DFT results

1. HCl adsorbed on an amorphous Si3N4 surface carrying 4.3 NH2 and 4.3 NH groups per nm², associative (non-dissociative) adsorption at 0.86 nm⁻²: r²SCAN+rVV10 (remark: one small patch, and a learned potential made the glass; the surface is metastable, as it has a lower form; at best metastable, as a reacted form is lower in r2SCAN+rVV10) net Bader charge on the adsorbate 0.00 e, vacuum level shift on adsorption -0.18 eV
2. gas-phase dissociation Hf(MeCp)Me(OMe)⁺ → HfMe(OMe) + MeCp⁺: ωB97M-V//ωB97X-D3(BJ) (remark: not checked against measurements; a ground state's spin is unsure) dissociation energy at 0 K 6.67 eV
3. gaseous Ta(tBu)F4: PBE0-D3(BJ) dipole moment 2.72 D, HOMO energy -8.17 eV, theoretical HOMO-LUMO gap 6.09 eV, zero-point energy 340.3 kJ/mol, standard entropy at 298 K 462 J/(mol K), harmonic wavenumber of the strongest infrared band 644 cm-1
4. BN in F-43m, nitrogen-site fluorine (F_N), 1 × 10²⁰ cm⁻³ defects in the +1 charge state, 1 unpaired electron each, excluding scattering by free carriers: HSE06 (partly with r²SCAN force constants) + T-matrix and Boltzmann transport (remark: the same calculation in r2SCAN missed its lab check on dopants that give free carriers; the defect's scattering is probably a little low; leaves out scattering by the defect's spin or reorientation; from a small supercell, whose images affect the defect strongly; rough, as an atom is too loosely held to be harmonic; rough, as its distortion may be an artifact of one k-point) lattice thermal conductivity at 300 K (free paths limited by boundaries to 20 nm) 57.3 W/(m K), lattice thermal conductivity at 300 K (free paths limited by boundaries to 100 nm) 140 W/(m K), lattice thermal conductivity at 300 K (free paths limited by boundaries to 1000 nm) 246 W/(m K)